Crystal  Symmetry  Case  Functional  Remark  Result
La2Rh2Pd  P4/mbm  -  optB86b-vdW  -  density of electronic states g(E) within roughly 0.2 eV on either side of the Fermi level 0.468 states/eV per atom
FrRbMnF$_{6}$  F$\bar{4}$3m  (110) face, 12.5-Å-thick slab  HSE06  -  highest spin moment of any atom 2.661 μ_B
Al$_{7}$P$_{3}$As$_{4}$  R3m  substitutional Si impurity at the Al site (site 2 of 7), site fraction 1/21  r²SCAN  -  substitution energy E$_{sub}$ 2.30 eV
Sr$_{2}$CaPbTe$_{4}$  P2/m  neutral Pb vacancy, 32-atom supercell  LDA  doubtful  total spin moment m$_{s}$ of the cell 0.444 μ_B; highest spin moment of any atom 0.047 μ_B